Calculated properties

We ran vdW-DF-cx on Y2Sc2Ge2N in I4/mmm and found that its DOS within ~0.4 eV of E_F is 0.630 states/eV per atom.

When PtCoRuV in Pmmm is calculated with DFT-r2SCAN, the DOS within ~0.4 eV of E_F is 0.729 states/eV per atom.

When CoFeTaTi in F4̄3m is calculated with r²SCAN+rVV10, the DOS within ~0.4 eV of E_F is 0.604 states/eV per atom, the spin polarization ratio near the Fermi energy is 62.57 % and the maximum local spin moment is 1.445 Bohr magnetons.

When V3Mo2Ru in Cmmm is calculated with SG4, the DOS within ~0.4 eV of E_F is 0.631 states/eV per atom.

We ran DFT-PBEsol on a neutral O interstitial in CsCu4S3 in P4/mmm (32-atom cell) and found that its DOS within ~0.4 eV of E_F is 0.479 states/eV per atom.

When the neutral Rh_Mg defect in InRh₃Mg₃ in R3̄m (periodic cell with 28 atoms) is calculated with SCAN+rVV10, the DOS within ~0.4 eV of E_F is 0.437 states/eV per atom.

We ran DFT-PBEsol on the neutral V_Sn defect in SnAuCo₂ in Pmmm (+1% biaxial strain in the (100) plane ({110} in the parent tetragonal cell), 32-atom supercell) and found that its DOS within ~0.4 eV of E_F is 1.193 states/eV per atom, its spin polarization ratio near the Fermi energy is -55.38 %, its net magnetic moment of the simulation cell (spin only) is 13.8 Bohr magnetons and its maximum local spin moment is 1.432 Bohr magnetons.

When the neutral V_Rb defect in EuRbO₂ in R3̄m (periodic cell with 28 atoms) is calculated with DFT-r2SCAN, the DOS within ~0.4 eV of E_F is 0.378 states/eV per atom, the spin polarization ratio near the Fermi energy is 100 %, the net magnetic moment of the simulation cell (spin only) is 41 Bohr magnetons and the maximum local spin moment is 5.900 Bohr magnetons.

When the F_N defect (site 1 of 4) in Ti₆ZrN₇ in R3̄m (x_F = 4.76%) is calculated with SOGGA, the DOS within ~0.4 eV of E_F is 0.399 states/eV per atom.

When the neutral V_Np defect in neptunium diarsenide (NpAs₂) in P4/nmm (periodic cell with 24 atoms) is calculated with DFT-r2SCAN, the DOS within ~0.4 eV of E_F is 0.782 states/eV per atom, the spin polarization ratio near the Fermi energy is 33.67 % and the maximum local spin moment is 3.052 Bohr magnetons.

When Cu₂NiCo in C2/m is calculated with BEEF-vdW, the DOS within ~0.4 eV of E_F is 1.068 states/eV per atom, the spin polarization ratio near the Fermi energy is -66.14 % and the maximum local spin moment is 1.670 Bohr magnetons.

When Al₂TiSr₃O₉ in P3̄m1 is calculated with DFT-PBEsol (remark: doubtful: the average over energy may be far from the value at the Fermi level itself, and can even change the other way), the DOS within ~0.4 eV of E_F is 0.556 states/eV per atom.

We ran MS-PBEl on the Lu_Nb defect in delta′-niobium nitride (on 1 of 18 sublattice sites) and found that its DOS within ~0.4 eV of E_F is 0.261 states/eV per atom.

We ran DFT-r2SCAN on TaTiC in P3m1 and found that its DOS within ~0.4 eV of E_F is 0.702 states/eV per atom.

When CuMgSb in Pnma is calculated with DFT-r2SCAN, the DOS within ~0.4 eV of E_F is 0.108 states/eV per atom.

When the neutral Ge_Al defect in AlZn₄Ca₂Ge₃ in P4̄m2 (periodic cell with 40 atoms) is calculated with vdW-DF-cx, the DOS within ~0.4 eV of E_F is 0.184 states/eV per atom.